Simulation summary

rev-vdW-DF2 predicts that cleavage of chlorine from surface-bound AlCl3, with AlCl2 and Cl both staying adsorbed, on Al3Ta(110) terminated by aluminum (remark: this method puts whole depositions too far uphill) has a reaction energy (each species adsorbed separately) of 0.48 eV.
ωB97X-D3(BJ) predicts that the transition state for gas-phase ligand exchange between SiH(CH3)3 and SiH2Cl2 to give SiCl(CH3)3 and SiH3Cl (singlet path) has a Si-H distance (breaking bond) of 1.74 Å, a Si-H Mayer bond order (breaking bond) of 0.35, a Si-Cl distance (breaking bond) of 2.43 Å, a Si-Cl Mayer bond order (breaking bond) of 0.54, a Si-Cl distance (forming bond) of 2.54 Å and a Si-Cl Mayer bond order (forming bond) of 0.46.
PBE0-D3(BJ) predicts that the gas-phase reaction [ZnCl(NH2)]2 → 2 ZnCl(NH2) (remark: not checked against measurements) has a dissociation enthalpy at 298 K of 164.2 kJ/mol and a reaction entropy at 298 K and 1 bar of 185 J/(mol K).
r²SCAN+rVV10 gives the band of the O-H stretch of OH bonded to two Al (the lower in wavenumber of 2 such; one mode per cell) at the reacting site before the step O-H* + SiCl4 → O-SiCl3* + HCl on hydroxylated (0001) surface of α-Al2O3 at a bridging OH coverage of 15.3 nm⁻² (1.4 nm² cell) (remark: such values missed their lab check in r2SCAN+rVV10) a harmonic wavenumber of 3806 cm-1, an anharmonic wavenumber (Morse estimate) of 3619 cm-1 and a harmonic wavenumber with D in place of H of 2769 cm-1.